Compound & Space group & Case & Method & Result \\
\hline
CdCuMg₂O₄ & Pmm2 & - & r²SCAN+rVV10 & net magnetization 0.12 μB per atom \\
LaPtGaO₆ & P312 & - & optB88-vdW & formation enthalpy -1.82 eV per atom \\
CoVO₄ & Cmmm & (100) in-plane biaxial strain of -1% & r2SCAN & V/N 8.9 Å³ per atom \\
Rh₃NiAl₆ & Amm2 & under 12 GPa & BEEF-vdW & average DOS within approximately ±0.2 eV of the Fermi level 0.427 states/eV per atom \\